{"compound": "SrPtGa", "space_group": "P213", "system": "H_i", "method": "r2SCAN", "change in total magnetization of the cell upon insertion of one H atom [Bohr magnetons]": 0.00}
{"compound": "Pd21Pb2P6", "space_group": "Fm-3m", "system": "H_i", "method": "OFR2", "change in total magnetization of the cell upon insertion of one H atom [Bohr magnetons]": 0.00}
{"compound": "LaMg12", "space_group": "I4/mmm", "system": "H_i", "method": "r2SCAN", "change in total magnetization of the cell upon insertion of one H atom [Bohr magnetons]": 0.00}
{"compound": "Pd14AgSb", "space_group": "P4/mmm", "system": "H_i", "method": "BEEF-vdW", "change in total magnetization of the cell upon insertion of one H atom [Bohr magnetons]": 0.00}